compound, system, theory, remark, G(product complex) − G(separated reactants) at 25 °C [kJ mol⁻¹]
H₃PO₄ attack on a Ge(OH)₃-OGe(OH)₃ cluster representing GeO₂ with Ge–O bond rupture in aqueous medium, "1 M etchant, 4 more waters treated explicitly, associative channel", ωB97M-V/SMD//B3LYP-D4, this method missed its lab check, 16.6
Si-Si bond cleavage in Si(SiH₃)(OH)₂-SiH₃ (a cluster model of silicon) by OH⁻ in aqueous solution, "1 M etchant, 6 more waters treated explicitly, associative channel", LC-ωPBE-D3(BJ)/SMD//B3LYP-D4, this method missed its lab check, -125.4
silicon nitride wet-etch step in which aqueous H₃O⁺ breaks the Si-N bond of the model cluster Si(NH₂)₃-NH₂ by acid hydrolysis, "1 extra explicit H2O, etchant concentration 1 mol/L, stepwise via adduct", PBE0-D3(BJ)/SMD//B3LYP-D4, "this method missed its lab check; with so few waters the separated reactants lie too high, so the etchant seems too reactive", -160.9
aqueous cleavage of the Si-B bond of SiF3-BH3⁻ (a cluster model of boron-doped silicon) by F⁻, "1 M etchant, 3 more waters treated explicitly, associative channel", ωB97M-V/SMD//B3LYP-D4, this method missed its lab check; continuum solvation is poor at so high a charge, -68.5
aqueous cleavage of the Si-Si bond of SiF-Si across the dimer of a nine-atom cage cut from Si(100) and capped with H (a cluster model of silicon) by water, "3 additional explicit water molecules, pure water, associative mechanism", r2SCAN-D4/SMD//B3LYP-D4, this method missed its lab check, -76.9
neutral aqueous hydrolysis of Si(OSiH₃)F₂–OSiH₃ (a cluster mimicking SiO₂) at the Si–O bond, "associative path, 1 extra explicit water, pure water", r2SCAN-D4/SMD//B3LYP-D4, this method missed its lab check, 20.9
oxidative attack by aqueous Cl₂ on the Ge–H bond of the Ge model cluster GeH(GeH₃)₂-H, "microsolvated by 3 additional waters, 1 mol/L etchant, concerted oxidation", r2SCAN-D4/SMD//B3LYP-D4, this method missed its lab check, -270.4
"reaction SiF₃-SiH₂SiH₃ + F⁻ (Si-Si cleavage, aqueous, Si cluster model)", "1 M etchant, 3 more waters treated explicitly, associative channel", PBE0-D3(BJ)/SMD//B3LYP-D4, this method missed its lab check, -106.8
Si-Si bond cleavage in Si(SiH₃)₂(OH)-SiH₃ (a cluster model of silicon) by OH⁻ in aqueous solution, "1 M etchant, 2 more waters treated explicitly, associative channel", PBE0-D3(BJ)/SMD//B3LYP-D4, this method missed its lab check, -83.4
scission of the germanium–oxygen bond in Ge(OH)₃-OSiH₃ (a molecular model for the oxide of SiGe) by HF in water, "1 M etchant, 4 more waters treated explicitly, associative channel", PBE0-D3(BJ)/SMD//B3LYP-D4, this method missed its lab check, 19.5
H₃PO₄-assisted hydrolysis of the Si–N bond in the silicon nitride cluster model SiF₃-NHSi(OH)₃ in aqueous solution, "1 M etchant, 3 more waters treated explicitly, associative channel", LC-ωPBE-D3(BJ)/SMD//B3LYP-D4, this method missed its lab check, -43.6
"reaction SiF₃-SiH₂OH + F⁻ (Si-Si cleavage, aqueous, Si cluster model)", "1 M etchant, 3 more waters treated explicitly, associative channel", ωB97M-V/C-PCM//B3LYP-D4, this method missed its lab check, -168.2